1. alpha-Co [P63/mmc, no. 194], +4.5% shear deformation between [1-100] and [0001]: PBEsol+DMFT calculated energy gap 0.00 eV; vs experiment: unstrained Co (P63/mmc): band gap = 0 eV (a metal, no gap)
2. RuCu3Al2 [Cmmm]: r²SCAN DOS near EF (about ±0.2 eV) 0.283 states/eV per atom